Computed values

## transition state in the aqueous cleavage of the Si-N bond of Si(OH)-NH at a corner of the cage Si4(NH)6, whose other corners bear H (a cluster model of silicon nitride) by HF with H3O⁺, 3 further explicit waters, etchant at 1 mol/L, its parts already together, direct path with no adduct; at this point: Si-F forms and Si-N breaks
B3LYP-D4/C-PCM results
interatomic distance r(Si-N) for the bond to the departing group: 1.888 Å
magnitude of the imaginary frequency ν‡: 105 1/cm
Si-F distance (forming bond): 2.552 Å
attack angle relative to the bond to the leaving group: 176 degrees